MS-B86bl gives a (112̄0) slab of AlIn₃Sb₄ [P3m1, trigonal] (slab thickness = 11.3 Å) an electron affinity of 3.68 eV.
PBEsol+D3 predicts that a (010) slab of SrLiAs [Pnma, orthorhombic] (slab thickness = 6.7 Å) has an electron affinity of 1.74 eV.